First-principles data

formula	case	theory	remark	result
amorphous HfO2 with 6.7 OH per nm²	reaction O-H* + Hf(NMe2)4 → O-Hf(NMe2)3* + HNMe2 (Hf(NMe2)4 = tetrakis(dimethylamido)hafnium) at a full inhibitor layer of octylphosphonic acid (bound by OctPO3H2 + OH* → PC8H17O3* + H* + H2O; 5.0 per nm²), less one molecule per cell,, 1.19 nm² cell, gas at 10 Pa	transition-state theory on rev-vdW-DF2//r2SCAN+rVV10	not checked against measurements; from a constrained structure, not a true saddle; one patch of a glass that a learned potential made; the reference layer relaxed to a lower form; with estimated vibrations	log10 of the rate constant of the reaction from the adsorbed state in s⁻¹ (250 °C) -46.6
pristine W(110)	reaction Hf(NMe2)4 → Hf(NMe2)3* + NMe2* (Hf(NMe2)4 = tetrakis(dimethylamido)hafnium) at a full inhibitor layer of butanethiol (bound by BuSH → C4H9S* + ½ H2; 6.1 per nm²), less one molecule per cell,, 1.48 nm² supercell, gas pressure 10 Pa	transition-state theory on optB88-vdW//r2SCAN+rVV10	not checked against measurements; from a constrained structure, not a true saddle; the reference layer relaxed to a lower form; with estimated vibrations	log10 of the rate constant of the reaction from the adsorbed state in s⁻¹ (250 °C) -43.4
a-SiO2 with an OH site density of 4.1 sites/nm²	reaction O-H* + Ru(EtCp)(NC4H4) → O-Ru(EtCp)* + pyrrole (Ru(EtCp)(NC4H4) = (ethylcyclopentadienyl)(pyrrolyl)ruthenium) at a full inhibitor layer of (dimethylamino)trimethylsilane (bound by SiMe3(NMe2) + H* → SiC3H9* + C2H7N; 2.8 per nm²), less one molecule per cell,, 1.45 nm² supercell, gas pressure 10 Pa	transition-state theory on optB88-vdW//r2SCAN+rVV10	not checked against measurements; from a constrained structure, not a true saddle; one patch of a glass that a learned potential made; the slab has a lower form; the top may be a constrained point on the way into the layer; with estimated vibrations	log10 of the rate constant of the reaction from the adsorbed state in s⁻¹ (250 °C) 2.4; log10 of the reverse rate constant in s⁻¹ (250 °C) 6.8; log10 of the reaction probability per collision (250 °C) -8.2
pristine Ru(0001)	reaction [C4H8O3P]H* + RuO4 → [C4H8O3P]ORuO2(OH)* at a full inhibitor layer of butylphosphonic acid (bound by BuPO3H2 → PC4H10O3* + ½ H2; 5.7 per nm²), 1.57 nm² supercell, gas pressure 10 Pa	transition-state theory on rev-vdW-DF2//r2SCAN+rVV10	not checked against measurements; each molecule is taken to wait as the bound ion; the adsorbed precursor is ionized, so this holds only at about one per cell; the reference layer relaxed to a lower form; with estimated vibrations	log10 of the rate constant of the reaction from the adsorbed state in s⁻¹ (250 °C) -1.7